Relaxed structures from a DFT study of these cases:
- solid Ru(C20H28) (C20H28 has SMILES CC(C)(C)C([c-]1cccc1)C([c-]1cccc1)C(C)(C)C); molecular crystal, an ordered model of a disordered crystal
- gaseous Ru(C20H28) (C20H28 has SMILES CC(C)(C)C([c-]1cccc1)C([c-]1cccc1)C(C)(C)C); an ordered model of a disordered crystal

They can include metastable forms, forms that only their symmetry keeps from distorting, and reference structures, such as a clean host or a free molecule. Many lattices were held, and may come from another functional.

The crystal (Ru(C20H28)), relaxed in rev-vdW-DF2 with the lattice free:
{"group": "P2_12_12", "cell": {"a": 7.75, "b": 10.846, "c": 9.693}, "sites": [["C", "4c", 0.0506, 0.7879, 0.865], ["C", "4c", 0.0927, 0.83, 0.498], ["C", "4c", 0.1003, 0.9836, 0.718], ["C", "4c", 0.1549, 0.9359, 0.575], ["C", "4c", 0.1559, 0.3372, 0.2189], ["C", "4c", 0.1608, 0.8368, 0.3595], ["C", "4c", 0.1741, 0.895, 0.8331], ["C", "4c", 0.2232, 0.9644, 0.966], ["C", "4c", 0.2322, 0.4443, 0.6498], ["C", "4c", 0.2329, 0.5034, 0.5175], ["H", "4c", 0.0037, 0.7599, 0.5361], ["H", "4c", 0.0184, 0.7358, 0.7708], ["H", "4c", 0.0647, 0.4086, 0.2547], ["H", "4c", 0.0708, 0.1814, 0.9126], ["H", "4c", 0.0943, 0.2863, 0.1337], ["H", "4c", 0.1133, 0.723, 0.9371], ["H", "4c", 0.1155, 0.0105, 0.0182], ["H", "4c", 0.1388, 0.7699, 0.2777], ["H", "4c", 0.16, 0.4747, 0.7399], ["H", "4c", 0.1665, 0.5887, 0.491], ["H", "4c", 0.1706, 0.072, 0.7292], ["H", "4c", 0.1764, 0.2714, 0.3036], ["H", "4c", 0.1772, 0.5344, 0.0564], ["H", "4c", 0.2209, 0.3987, 0.9595], ["Ru", "2a", 0, 0, 0.4166]]}

A free molecule (20 C, 28 H and 1 Ru atoms), relaxed in rev-vdW-DF2:
49
pbc="F F F"
H 1.095 2.876 1.821
H -0.115 3.465 0.656
H 1.592 3.942 0.485
H 1.441 3.183 -1.882
H -0.203 2.552 -1.667
H 1.077 1.499 -2.314
H 3.117 0.81 -0.577
H 3.286 2.552 -0.316
H 2.987 1.472 1.063
H -0.038 -2.725 -2.315
H 0.232 -3.448 -0.71
H 1.521 -3.499 -1.938
H 3.038 -2.545 -0.209
H 1.719 -2.336 0.959
H 2.752 -0.954 0.526
H 2.847 -1.679 -2.546
H 2.539 -0.004 -2.063
H 1.375 -0.851 -3.1
H 0.879 0.29 1.265
H -0.346 -0.214 -1.514
H -4.294 1.982 0.734
H -3.382 1.581 3.262
H -2.739 -2.983 2.55
H -4.177 -2.658 0.267
H -2.232 1.621 -0.975
H -0.743 0.98 3.109
H -0.265 -1.977 2.141
H -2.575 -1.453 -1.56
C 0.921 3.113 0.759
C 0.864 2.292 -1.585
C 2.734 1.654 0.005
C 0.711 -2.88 -1.521
C 2.254 -1.848 0.13
C 2.059 -0.971 -2.243
C 0.362 0.669 0.362
C 0.104 -0.603 -0.579
C 1.221 1.894 -0.145
C 1.296 -1.536 -1.03
C -3.282 1.702 1.015
C -2.8 1.496 2.348
C -2.393 -2.51 1.634
C -3.149 -2.343 0.429
C -2.173 1.539 0.109
C -1.399 1.201 2.268
C -1.066 -2 1.403
C -2.294 -1.727 -0.544
C -0.993 1.184 0.875
C -0.999 -1.468 0.054
Ru -2.368 -0.337 1.105
